DFT results

Formula; Space group; Case; Functional; Remark; Result
ZnNiPd₂; Fm3̄m, No. 225; -; DFT (PBEsol); -; "density of states within about 0.4 eV of the Fermi level 1.249 states/eV per atom; spin polarisation near the Fermi level -44.87 %; largest spin moment on one atom 0.489 μB"
D0c AlPt₃; -; -; TM; -; density of states within about 0.4 eV of the Fermi level 0.505 states/eV per atom
Al₂Ag₄Mg; R3̄m, No. 166; -; DFT (PBEsol); -; density of states within about 0.4 eV of the Fermi level 0.269 states/eV per atom
Ga₄Nb₂Ti; I4/mmm, No. 139; W dopant on a Ti site, 1 in 4; HSE06 hybrid DFT; -; density of states within about 0.4 eV of the Fermi level 0.349 states/eV per atom
V4AuAlB2; Amm2; -; DFT (PBEsol); -; density of states within about 0.4 eV of the Fermi level 0.565 states/eV per atom
ZrY₅Sb₆; C2/m, No. 12; neutral Sb vacancy (site 2 of 2), 36-atom cell; r2SCAN meta-GGA; -; density of states within about 0.4 eV of the Fermi level 0.328 states/eV per atom
Sn₂Au₂CuAg; Cmme, No. 67; -; r2SCAN+D3(BJ)+SOC; -; density of states within about 0.4 eV of the Fermi level 0.303 states/eV per atom
Rh7Co2; P-31m; neutral Co vacancy, 27-atom cell; DFT (PBEsol); not the ground state; "density of states within about 0.4 eV of the Fermi level 1.492 states/eV per atom; spin polarisation near the Fermi level -0.13 %; net spin moment of the cell 9.955 μB; largest spin moment on one atom 1.669 μB"
InAu₂La₃Mg₃; P31m, No. 157; Al dopant on a Mg site, 1 in 9; HISS; -; density of states within about 0.4 eV of the Fermi level 0.562 states/eV per atom
AlIrLa; Pnma, No. 62; neutral Al on the La site, 24-atom cell; r2SCAN+SOC; -; density of states within about 0.4 eV of the Fermi level 0.535 states/eV per atom
Cu₄CaAs₂; R3̄m, No. 166; Hg dopant on a Cu site (next to 4 As and 6 Cu), 1 in 16; GAM; -; density of states within about 0.4 eV of the Fermi level 0.200 states/eV per atom
Ag₃Pd₂Mg₄; P3̄m1, No. 164; Zn dopant on a Mg site (next to 7 Ag, 4 Mg and 3 Pd), 1 in 16; HSE06 hybrid DFT; -; density of states within about 0.4 eV of the Fermi level 0.301 states/eV per atom